cubic diamond (C), H interstitial defect, q = 0, point group D3d | RPBE at r2SCAN's lattice | mean H–C distance (defect H to 2 C neighbours): 1.133 Å